First-principles data

- K₂NiF₆ [R-3m, No. 166]: DFT-r2SCAN net moment 0.0 μB per atom